formula; case; functional; remark; harmonic wavenumber [cm-1]
Q³ α-cristobalite SiO2(101) surface (4.9 SiOH nm⁻²); "band of the skeletal bend at N bonded to two C and Hf (mixed with the Hf-N stretch of N bonded to two C and Hf; rock of CH3 bonded to N; one mode per cell) at the reacting site after the step O-H* + HfCp(NMe2)3 → O-Hf(NMe2)3* + CpH, cell covering 1.6 square nanometres"; rev-vdW-DF2; "such values missed their lab check in r2SCAN+rVV10; the product may have lower forms"; 502